Simulation summary

α-AlF₃(01-12) decorated with a single added AlF₃ unit, ligand transfer F* + AlCl(CH3)2 → Cl* + AlF(CH3)2, which hands Cl to the added Al atom (originally bonded to 5 F; already with 1 Cl in place of as many F), 1.92 nm² cell / rev-vdW-DF2//r2SCAN+rVV10 (remark: not checked against measurements) / adsorption energy before reaction (negative if bound) -1.91 eV / reaction energy (from the separated reactants to the separated products) 0.25 eV / reaction energy (from the separated reactants to the adsorbed products, before desorption) -2.17 eV / desorption energy of the gaseous product 2.42 eV
one additional He atom incorporated in an amorphous MoN matrix, in one cell, at the highest saddle of the easiest endless path, with nearby atoms Mo 1.77, N 1.93, Mo 2.24 Å away, without zero-point energy / RPBE on rescaled r2SCAN geometries (remark: not checked against measurements; for H in metallic glasses such barriers are mostly above the measured ones; a learned potential made the glass) / activation energy of permeation (per atom, from He gas) 4.13 eV / activation energy of diffusion 2.80 eV
amorphous Y2Si2O7, one triplet O2 molecule, at one cell's bottleneck, centred 1.76 Å from the nearest atom of the undisturbed glass, closest contact O to O 2.29 Å / rev-vdW-DF2 on r2SCAN+rVV10 geometries (remark: not checked against measurements; a learned potential made the glass; the search can miss sites where the gas takes an electron or reacts; what the saddle joins is unconfirmed; the top is approximate, as no saddle converged) / barrier to permeation (highest point of the easiest path through the glass, relative to the free gas) 2.14 eV / barrier to diffusion (highest point of the easiest path through the glass, relative to the lowest site) 2.01 eV
α-tin(II) oxide (P4/nmm), Y incorporated on the Sn sublattice, charge +1, atom: O with 1 Y at 2.21 Å and 3 Sn at 2.21 to 2.26 Å, 2.2 Å from the defect / PBEsol ΔSCF on r2SCAN geometries (remark: such values missed their lab check) / core-level O 1s binding-energy shift (relative to the perfect crystal) 0.21 eV
quartz (silicon(IV) oxide) (P3₂21), F–Hf complex (F(O)–Hf(Si)), charge 0, spin 1/2, about C1 symmetry, nucleus: Si with 3 O at 1.61 to 1.62 Å, with the most spin / PBEsol on HSE06 geometries (remark: this charge is never the stable one) / net spin on the atom (in its Voronoi cell) 0.444 electrons
amorphous oxide with a metal composition of In:Ga:Zn = 4:1:1, O atom (of those within 4 Å) whose 1s level changes most at interstitial H (charge -1) / LAK ΔSCF on r2SCAN geometries (remark: not checked against measurements; a learned potential made the glass; without the cell's charged background, about 0.2 eV higher per unit of positive charge; some sites aren't minima in HSE06; some sites include a lasting rearrangement of the glass; most sites probably have a lower form) / core-level O 1s binding-energy shift (relative to its element's mean in the defect-free film, mean over 28 sites) -0.31 eV / core-level O 1s binding-energy shift (relative to its element's mean in the defect-free film, lowest of 28 sites) -1.07 eV / core-level O 1s binding-energy shift (relative to its element's mean in the defect-free film, highest of 28 sites) 0.74 eV / core-level O 1s binding-energy shift (relative to its element's mean in the defect-free film, mean over the 3 sites where it's bonded to 2 In and 1 Ga) -0.08 eV / core-level O 1s binding-energy shift (relative to its element's mean in the defect-free film, mean over the 3 sites where it's bonded to 2 In, 1 Ga and 1 Zn) -0.28 eV / core-level O 1s binding-energy shift (relative to its element's mean in the defect-free film, mean over the 4 sites where it's bonded to 2 In and 1 Zn) -0.75 eV
alpha-Al2O3 (R-3c), F on O's site next to Zr on Al's site, charge +1, spin 1/2, about C1 symmetry, nucleus: F with 2 Al at 1.79 to 1.98 Å and 1 Zr at 2.12 Å, part of the defect, 2.12 Å from the atom with the most spin / DD-PBE0 on HSE06 geometries / isotropic ¹⁹F hyperfine coupling a 143 MHz / axial ¹⁹F hyperfine coupling b (A∥ = a + 2b) 56.5 MHz / net spin on the atom (in its Voronoi cell) 0.075 electrons
zinc migration along a Σ5 [001](310) symmetric tilt grain boundary of bcc-Mo / PBEsol (remark: the same calculation in r2SCAN missed its lab check) / migration barrier of the Zn interstitial or interstitialcy (along [001]) 1.17 eV / migration barrier of the Zn interstitial or interstitialcy (along [1-30]) 1.17 eV
Ni(dmap)2 adsorbed on Al/Ni-terminated NiAl(110) precovered with 1.8 dmap per nm², 1.64 nm² cell, dmap: 1-dimethylamino-2-propoxide / optB88-vdW//rev-vdW-DF2 (remark: the same calculation in rev-vdW-DF2 missed its lab check on clean surfaces; the search may have missed a lower arrangement of the layer) / adsorption energy (negative if bound) -1.07 eV
orthorhombic hafnium(IV) oxide (Pca2₁), N–N complex (N(O)–N(O)), charge +3, at a 3-fold site of O and a 4-fold site of O, C1 symmetry, atom: one of the defect's two N, with 1 N and 3 Hf as neighbours / r²SCAN / on-site force constant (stiffest axis, with all other atoms held) 101.4 eV/Å² / on-site force constant (middle axis, with all other atoms held) 5.34 eV/Å² / on-site force constant (softest axis, with all other atoms held) 3.41 eV/Å²
adsorbate-free Rh(111) surface, ordered monolayer of the alcohol C10H5F17O (R-OH → RO* + ½ H2, R = 1H,1H,2H,2H-perfluorodecyl), 3.22 molecules per nm², 2 per cell / rev-vdW-DF2 (remark: this kind of calculation missed its lab check; such tilts were far too large) / mean tilt of the tails from the surface normal 36.5 degrees
cubic ordered Mg₀.₂₅Zn₀.₇₅Se (P-43m), B incorporated on the Se sublattice, an ordered alloy, with the pure elements as reservoirs / r2SCAN with HSE06 band edges + a polaron self-interaction correction (remark: not checked against measurements) / formation energy with Fermi level in mid gap 6.07 eV / most stable charge with Fermi level in mid gap 0.00 e
bare Pt(111), ordered monolayer of the phosphonic acid C12H11O3P (R-PO(OH)2 → RPO3H* + ½ H2, R = biphenyl-4-yl), 4.28 molecules per nm², 2 per cell / rev-vdW-DF2 (remark: not checked against measurements) / reaction energy per molecule (from the uncoated surface and the gas, negative if favourable) -1.47 eV / reaction energy per area (from the uncoated surface and the gas, negative if favourable) -6.3 eV/nm² / work function of the uncoated surface 5.99 eV
amorphous In-Ga-Zn oxide (In:Ga:Zn = 3:2:1), O atom (bonded to 2 In, 1 Ga and 1 Zn; 2.52 Å from the defect) at an O vacancy holding one H (charge -1; as H on metal; the missing O was bonded to 1 In, 2 Ga and 1 Zn; nearest metals Ga at 1.8 Å, In at 1.9 Å, Ga at 2.3 Å, Zn at 2.3 Å and Ga at 3.5 Å) / r²SCAN (remark: not checked against measurements; a learned potential made the glass; metals trap two of the electrons, and in HSE06 such forms are almost never as stable as charge +1; without the cell's charged background, about 0.2 eV higher per unit of positive charge; with the core hole its sign may differ) / initial-state O 1s binding-energy shift (relative to its element's mean in the defect-free film) 0.28 eV / initial-state O 1s binding-energy shift (relative to the same atom without the defect) 0.13 eV
ordered Hf₀.₅Zr₀.₅O₂ (Pc), Ga–vacancy complex (Ga(Hf)–V(O)), polar orthorhombic phase, Hf and Zr in alternate (001) planes, charge +2, spin 1/2, on the O site with 2 Hf and 1 Zr at a mean 2.11 Å, about C1 symmetry, nucleus: Ga with 5 O at 1.88 to 2.12 Å, part of the defect, 2.01 Å from the atom with the most spin / PBEsol on HSE06 geometries / net spin on the atom (in its Voronoi cell) -0.008 electrons
C-type yttrium sesquioxide, Zr–O complex (Zr(Y)–Oᵢ), in its lowest form at each charge / r²SCAN (remark: not checked against measurements) / lowest principal value of the elastic dipole (positive if it expands the crystal) (charge +1, Fermi level at the valence band top) -5.7 eV / middle principal value of the elastic dipole (positive if it expands the crystal) (charge +1, Fermi level at the valence band top) 1.5 eV / highest principal value of the elastic dipole (positive if it expands the crystal) (charge +1, Fermi level at the valence band top) 5.9 eV